Computed values

| formula | space group | system | method | largest long-lived d-shell local moment in the paramagnetic state [Bohr magnetons] | instantaneous d-shell moment (maximum over sites) [Bohr magnetons] | m*/m$_{band}$ |
|---|---|---|---|---|---|---|
| ZrTaNb | P3m1 | - | PBEsol+DMFT | 0.140 | 1.746 | 1.053 |
| BaSrRhGe | R3m, No. 160 | biaxially strained by -3% in the (0001) plane | PBEsol+DMFT | 0.054 | 1.081 | 1.038 |
| Ni$_5$AgSe | P4/mmm, No. 123 | - | PBEsol+DMFT | 0.308 | 1.013 | 1.892 |
| TiVSn$_2$S$_8$ | P-3m1, No. 164 | - | PBEsol+DMFT | 0.894 | 1.886 | 1.829 |